First-principles data

Calculations on TiNbGa2 (space group P4/mmm) with r²SCAN yield a formation energy of -0.45 eV per atom.

With r²SCAN+rVV10, we obtain for Fe3Sn2Pb (space group P-6m2) a density of states within about 0.2 eV of the Fermi level of 0.494 states/eV per atom, a spin polarisation near the Fermi level of -12.47 % and a largest spin moment on one atom of 2.688 μB.

Calculations on Rb2SrMgSb2 (space group P-4m2) (on the lattice of Rb2CaMgSb2) with revTPSS yield a calculated smallest direct gap of 1.414 eV.

Calculations on TiIr (space group Cmmm) with HSE06 yield a formation energy of -1.06 eV per atom.

With r²SCAN+SOC, we obtain for WMo (space group C2/m) (on the lattice of TaMo) a density of states within about 0.2 eV of the Fermi level of 0.477 states/eV per atom.

Calculations on BaMgAu2 (space group R-3m) with r²SCAN+rVV10+SOC yield a formation energy of -0.67 eV per atom.

Calculations on ScInZr2C4 (space group Cmmm) with PBEsol yield a volume of 12.9 Å³ per atom.

Calculations on NbNi2Si2 (space group I4/mmm) with PBEsol yield an elastic constant C33 of 334.9 GPa, an elastic constant C44 of 91.56 GPa, a Poisson's ratio (Hill average) of 0.316, a longitudinal speed of sound in a polycrystal of 6.833 km/s, a transverse speed of sound in a polycrystal of 3.545 km/s and an elastic Debye temperature of 506.8 K.

Calculations on ordered Mg0.5Cd0.25Zn0.25O (space group Pmmm) with RS-DDH yield a calculated band gap of 3.13 eV.

Calculations on WInO4 (space group Cmmm) (+1% biaxial strain in the (001) plane) with r²SCAN (remark: without LO-TO splitting) yield a highest zone-center phonon frequency of 796 cm⁻¹.

Calculations on SrAg3Al2 (space group P6/mmm) with MACE-MPA-0 (machine-learned potential) yield a volume of 21.4 Å³ per atom.

With PBEsol, we obtain for In4AlAsN2Sb2 (space group Cm) a volume of 22.9 Å³ per atom.